{"compound": "C11H10O2", "space_group": "P21", "method": "r2SCAN+rVV10", "effective electron mass m*_e (∥ [101]) [m₀]": 1.2, "effective mass of electrons along the crystallographic b axis [m₀]": 3.2}
{"compound": "Ca3SbO6", "space_group": "C2/m", "method": "HSE06", "calculated bandgap E_g for a single spin orientation [eV]": 5.62}